Sc₃GeN (Cmcm, #63), Hf on the Sc site (HfSc) (14-fold site), 1 in 18; MACE-MPA-0 (machine-learned potential); ΔE_sub: 0.07 eV
Sc2Hf3NbN6 (C2/m), C substituting for N (site 1 of 2), 1 in 18; PBEsol; ΔE_sub: 1.79 eV
4Hb-TaSe₂, Sc on the Ta site (ScTa) (site 1 of 2), 1 in 16; PET-OMAD-S (machine-learned potential) (remark: doubtful: it includes the strain energy of another functional's geometry); ΔE_sub: -1.31 eV
Zn₃S₂Se (P4̄m2, #115), Br on the S site (BrS) (site 2 of 2), 1 in 16; PET-OMat-S (machine-learned potential); ΔE_sub: 0.74 eV
CrPd₃Au₂ (P2/m, #10), Fe on the Cr site (FeCr), 1 in 4; r2SCAN (remark: doubtful: it includes the strain energy of another functional's geometry); ΔE_sub: 0.34 eV
K₂FeC₄O₄ (Fddd, #70), Co on the Fe site (CoFe), 1 in 4; r2SCAN; ΔE_sub: 1.90 eV
MnPd₆Bi (P4/mmm, #123), Ni on the Pd site (NiPd) (next to 2 Bi, 2 Mn and 8 Pd), 1 in 24; PBEsol; ΔE_sub: 0.56 eV
tetragonal ordered RbCl0.75Br0.25 (I4/mmm, No. 139), Rb-site K (next to 2 Br and 4 Cl), sublattice concentration 1/16; r2SCAN; ΔE_sub: 0.02 eV
Hg₂GeTe₄ (I4̄, #82), Al on the Hg site (AlHg) (site 2 of 2), 1 in 10; SevenNet-0 (machine-learned potential); ΔE_sub: -0.77 eV
ordered HgSe₀.₅Te₀.₅ (R3m, #160), Cd on the Hg site (CdHg) (next to 4 Te), 1 in 16; SOGGA (remark: doubtful: it includes the strain energy of another functional's geometry); ΔE_sub: -0.39 eV
YFeC (P42/mmc), Sr substituting for Y, 1 in 8; PBEsol; ΔE_sub: 2.27 eV
SbTeI (C2/m, #12), Br on the Te site (BrTe), 1 in 12; LDA (remark: doubtful: it includes the strain energy of another functional's geometry); ΔE_sub: -0.29 eV